First-principles data

According to r²SCAN, a Mn_Si substitutional defect at the Σ5 (210)[001] symmetric tilt GB in NiSi₂ (fluorite) (one solute per 1.30 nm² of GB, occupying the most loosely packed Si site) (remark: not checked against measurements) has a segregation energy from a substitutional site in bulk NiSi2 (negative if bound) of 0.37 eV.

According to r²SCAN, Si substituting for Ni at the coincidence interface of Si-terminated NiSi2(111) with O-terminated α-quartz SiO2(0001) (substituting for Ni 1.3 Å from the interface plane, one antisite atom per 0.88 nm², matched at 7:4 surface cells, rotated by 19.1°, SiO₂ strained by 2.4% and 2.4%) (remark: not checked against measurements; an idealized interface, with no sites tried inside the SiO2; the partner has distorted) has a segregation energy from a substitutional site in bulk NiSi2 (negative if bound) of -1.06 eV.

According to r²SCAN, S incorporated on the Si sublattice where Si-terminated NiSi₂(111) meets Ta-terminated WC-type TaN(0001) in a coincidence lattice (areal solute density 1/0.88 nm⁻², commensurate 7:12 surface cells, θ = 10.9°, ε(TaN) = -1%, -1%) (remark: not checked against measurements; an idealized interface, with no sites tried inside the TaN) has a segregation energy from a substitutional site in bulk NiSi2 (negative if bound) (most stable site) of -1.37 eV.

According to r²SCAN, P_Si at the NiSi₂(111)/3C-SiC(111) coincidence interface with Si termination on both sides (on the most loosely packed Si site, 1.13 nm²/solute, 9:13 matched surface cells, rotated 13.9°, SiC strained by 2.9%/2.9%) (remark: not checked against measurements; an idealized interface, with no sites tried inside the SiC) has a segregation energy from a substitutional site in bulk NiSi2 (negative if bound) of -0.80 eV.

According to r²SCAN, NiSi₂(111)/TiN(111) coincidence interface with Si and N terminations respectively, Cl on a Si site (areal solute density 1/0.88 nm⁻², commensurate 7:12 surface cells, θ = 10.9°, ε(TiN) = -2.8%, -2.8%) (remark: not checked against measurements; an idealized interface, with no sites tried inside the TiN; the solute relaxes over 1 Å off that site) has a segregation energy from a substitutional site in bulk NiSi2 (negative if bound) (most stable site) of -1.65 eV.